Calculated properties

bare α-Al2O3(0001), surface Al atom (bonded to H and 3 O; 0.6 Å above the adsorbate-free surface's top heavy atom) beside the adsorbed product of the step H2 → H* + H* (H2 dissociates at a bond to H), coverage 0.73 per nm² by PBEsol ΔSCF on r2SCAN+rVV10 geometries (remark: the product may have lower forms) => Al 2p3/2 chemical shift referenced to the substrate's own Al 2p3/2 line -0.48 eV